First-principles data

We ran PBE+D3(BJ) on a two-dimensional structure of VSnS3Se (space group P2_1/m) (layer count 1) and found that its density of electronic states g(E) within roughly 0.2 eV on either side of the Fermi level is 0.479 states/eV per atom, its spin polarisation of the electronic states near the Fermi level is 54.45 % and its maximum site-projected spin moment is 0.805 μ_B.
When the (010) face of CoAgSn2 (space group Pmn2_1) (13.8 Å thick layer) is calculated with WC, the density of electronic states g(E) within roughly 0.2 eV on either side of the Fermi level is 0.675 states/eV per atom.